## monoclinic CuPAsN in C2, No. 5
r2SCAN meta-GGA results
density: 5.220 g/cm^3
nearest-neighbor distance averaged over all atoms: 1.987 Å
average distance from N to its 2 nearest neighbors: 1.648 Å
average distance from As to its 2 nearest neighbors: 2.283 Å

## trigonal LaYGa$_2$Al$_2$ in P$\bar{3}$m1, No. 164, point defect $\mathrm{V_{Al}}^{0}$, calculated in a cell of 24 atoms
DFT (PBEsol) results
density of states within about 0.4 eV of the Fermi energy: 0.679 states/eV per atom